| Crystal | Symmetry | Method | Mean Sc–neighbor distance (3 nearest neighbors) [Å] |
|---|---|---|---|
| Sc$_4$N$_2$O$_3$ | C2/m, monoclinic | hybrid DFT (HSE06) | 2.086 |